crystal; symmetry; theory; formation enthalpy [eV atom⁻¹]
rhombohedral GaNbO3; R-3; r2SCAN; -2.2
hexagonal Zr3SiC2; P6_3/mmc; r2SCAN; -0.9
NaSbS2; P2/c; r2SCAN; -0.8
PdRhO2; P63/mmc; r2SCAN; -0.7